DFT results

Formula, Space group, System, Method, Result
Y2MnO2Se2, #115, -, r2SCAN, calculated direct gap Eg^dir 2.58 eV
Cs3PaSn2Te6, #12, 119Sn Mössbauer effect, r2SCAN+rVV10, Sn IS vs. CaSnO3 or SnO2 3.66 mm/s; nuclear quadrupole splitting of Sn 0.14 mm/s; electric field gradient Vzz at Sn -1.69 ×10²¹ V/m²; Sn-site field-gradient asymmetry parameter 0.23
TeSe5, #5, -, r2SCAN+rVV10 shifted to the HSE06 gap, calculated optical absorption onset relative to Eg 0.12 eV; direct-transition absorption onset at α = 10 × 10⁴ cm⁻¹ 1.93 eV; direct absorption coefficient at 589 nm 27 per μm; theoretical maximum power conversion efficiency of a 0.5 μm thick solar cell from direct absorption 28.2 %
Rb4OIBr, #63, -, r2SCAN+rVV10, energy separation ΔE to the next valence band 0.00 eV